First-principles data

With hybrid DFT (HSE06), we obtain for Al2GaCo (Cmcm) ((010) plane strained biaxially by -3%) a computed bandgap energy of 0.00 eV.
With PET-OMat-S (machine-learned potential), we obtain for InGa2BSb4 (R3m) a bulk elastic modulus of 49 GPa.
With HSE12s, we obtain for Cu2BeGeS4 (I-4) ((001)-plane biaxial strain: -1.5%, cell clamped out of plane) a computed direct band gap of 2.868 eV and a median of the energy distribution of optical transitions of 7.179 eV.
Calculations on RuAl2 (P4/mmm) with RPA@r²SCAN yield a ΔEf of -0.50 eV per atom.
Calculations on L12 ScIr3 (Pm-3m) (at 2 GPa) with HISS+SOC yield a density of electronic states g(E) within roughly 0.2 eV on either side of the Fermi level of 0.738 states/eV per atom, an avg. Fermi velocity vF of 4.299 10⁵ m/s, an isotropic shear modulus μ (Hill approximation) of 149.2 GPa, a Hill Young's modulus EH of 382.0 GPa, an elastic stiffness c11 of 413.3 GPa and an elastic stiffness c12 of 228.4 GPa.
Calculations on BaCuMnSe3 (P21/m) with SOGGA yield a computed bandgap energy of 0.00 eV.
With DFT (PBEsol), we obtain for Al3B4P5As2 (Imm2) ((010) plane strained biaxially by -1.5%) an E(ε) − E(0) of 5.952 meV atom⁻¹ and a half-trace of the in-plane stress tensor (compression negative) of -3.833 GPa.
Calculations on NbS (I41md) with rSCAN (remark: doubtful: it includes the strain energy of another functional's geometry) yield an energy per atom referenced to the NiAs-type structure of -5.20 meV atom⁻¹.